## AlZn$_4$Cu$_3$Y$_2$ [P$\bar{4}$m2]
DFT-r2SCAN results
average Bader charge of Y: 1.73 e
average Bader charge of Cu: -0.71 e
average Bader charge of Zn: -0.59 e
average Bader charge of Al: 1.03 e

## TlBi2Cl7 [P-1]
r2SCAN+rVV10 results
B/G: 2.35
longitudinal wave speed c$_L$: 2.51 km/s
shear wave velocity: 1.31 km/s
average sound velocity: 1.46 km/s
characteristic Debye temperature Θ: 143 K
minimum lattice thermal conductivity: 0.31 W m-1 K-1